First-principles data

a-InGaZnO (In:Ga:Zn = 2:1:1), O atom (bonded to 3 In and 1 Zn; to 2 In and 1 Zn without the defect; 2.52 Å from the defect) at an O vacancy holding one H (charge -1; as H on metal; the missing O was bonded to 3 In and 1 Zn; nearest metals In at 2.0 Å, In at 2.1 Å, Zn at 2.3 Å, In at 2.5 Å and Zn at 3.3 Å) | r²SCAN (remark: not checked against measurements; a learned potential made the glass; it may ionize in a larger cell; metals trap two of the electrons, and in HSE06 such forms are almost never as stable as charge +1; includes a lasting rearrangement of the glass; without the cell's charged background, about 0.2 eV higher per unit of positive charge; with the core hole its sign may differ) | O 1s BE shift (initial state only) vs. mean O BE of the defect-free film -0.23 eV | ΔEB(O 1s, initial state) with respect to the same site in the defect-free cell -0.21 eV
the gas-phase dissociation CHF2CHF → CHF2CF + H, parent molecule: 1,2,2-trifluoroethyl radical | r²SCAN-D4//ωB97X-D3(BJ) (remark: not checked against measurements) | D_0 4.36 eV
gas-phase formation of AlH(CH3O)(CH3) and CH4 from AlH(CH3)2 and CH3OH by protonolysis | ωB97X-D3(BJ) | activation entropy at 298 K and 1 bar relative to the separated reactants on the singlet surface -166.1 J/(mol K) | ΔE_ZPE (singlet TS minus separated reactants) -1.2 kJ/mol
gas-phase dissociative ionization e⁻ + BMe2(SMe) → BMe(SMe) + CH3⁺ + 2 e⁻ | B2GP-PLYP-D3(BJ)//ωB97X-D3(BJ) (remark: not checked against measurements) | minimum energy thermochemically required for the reaction at 0 K 14.00 eV
gaseous W(CO)(NO)⁺, triplet, cation of: carbonyl(nitrosyl)tungsten | r²SCAN-D4//ωB97X-D3(BJ) (remark: the singlet is spin-contaminated, so the true gap is probably about twice this; a ground state's spin is unsure) | electronic energy of the singlet state with respect to the triplet state 0.18 eV
gaseous AuMe(CNMe)⁺, doublet, cation of: methyl(methyl isocyanide)gold | ωB97X-D3(BJ) | zero-point energy EZP 2.212 eV
bixbyite In2O3 (Ia-3), interstitial Fe, charge +2, 4 unpaired electrons | PBEsol (remark: rough, as an atom is too loosely held to be harmonic) | minimum principal value of the onsite force-constant tensor Φii of the iron atom 12.1 eV/Å² | intermediate principal value of the onsite force-constant tensor Φii of the iron atom 14.5 eV/Å² | on-site IFC of Fe (stiffest axis) 14.5 eV/Å²
clean (110) surface of NiAl, surface Ni atom (bonded to H, 6 Al and 4 Ni, and to Al of the adsorbate; level with the adsorbate-free surface's top heavy atom) beside intact adsorbed AlHMe2, adsorbed at an areal density of 1.08/nm² | r²SCAN on r²SCAN+rVV10 geometries (remark: partly dissociated, with a bond stretched by over 18%) | Bader charge on Ni in the ground state -1.52 e | Bader charge of Ni with the core hole (hole charge included) -0.70 e